First-principles data

- a-In–Ga–Zn–O with cation ratio In:Ga:Zn = 1:2:1, H atom (neighbours Ga at 1.60 Å (which has 3 O), In at 1.91 Å (4 O); nearest O at 2.46 and 2.57 Å) at an O vacancy holding two H (charge 0; as two H on metals; the missing O was bonded to 1 In, 2 Ga and 1 Zn; nearest metals Ga at 1.8 Å, Ga at 2.1 Å, In at 2.1 Å, Zn at 2.6 Å and Zn at 3.6 Å): DFT-r2SCAN (remark: such values missed their lab check, which had only other elements; a learned potential made the glass) C_Q(²H) 0.075 MHz, electric field gradient asymmetry parameter 0.34
- gas-phase reaction GeCl3(NHEt) → GeHCl3 + HN=CHMe: ωB97M-V//PBE0-D3(BJ) (remark: not checked against measurements) one-step activation enthalpy at 298 K 282.8 kJ/mol, Gibbs activation energy of the one-step reaction at 298 K and 1 bar 285 kJ/mol, Gibbs activation energy of the one-step reaction at 500 K and 1 bar 285 kJ/mol, Gibbs activation energy of the one-step reaction at 700 K and 1 bar 286 kJ/mol
- gas-phase ion-pair formation e⁻ + HfCp2Me → HfCpMe⁺ + Cp⁻ + e⁻: ωB97M-V//ωB97X-D3(BJ) (remark: not checked against measurements) thermodynamic energy threshold E_thr at 0 K 8.99 eV
- gaseous Ir(C2H4)2Cp: PBE0-D3(BJ) molecular dipole 1.59 D, highest occupied molecular orbital energy -5.94 eV, calculated HOMO/LUMO gap, ΔE(H-L) 5.77 eV, ZPE 509.5 kJ/mol, S° at 298 K 427 J/(mol K)